Formula & Symmetry & Theory & min. internuclear distance [angstrom] \\
\hline
TlInSe & C2/m & DFT (r2SCAN) & 2.811 \\
lutetium tantalate & C2/m & hybrid DFT (HSE06) & 1.819 \\
Ca2LaCu4Ga2 & C2/m & DFT (r2SCAN) & 2.488 \\
CdHgZnS3 & P21 & hybrid DFT (HSE06) & 2.351 \\
Ba2Cu2HfS5 & C2/m & DFT (r2SCAN) & 2.305 \\
Pb4S3Se & P21/m & hybrid DFT (HSE06) & 2.958 \\
In5Cl3I2 & C2/m & hybrid DFT (HSE06) & 3.011 \\
intermetallic RhPt8Pd2 & C2/m & DFT (r2SCAN) & 2.731 \\